First-principles data

Formula; Functional; Remark; Activation energy for migration of interstitial O along [12̄10] [eV]; Activation energy for migration of interstitial O along [101̄4̄] [eV]
O diffusion along the (202̄1)[12̄10] symmetric tilt grain boundary in hcp Ru; GGA-PBEsol; the same calculation in r2SCAN missed its lab check; 1.00; 2.27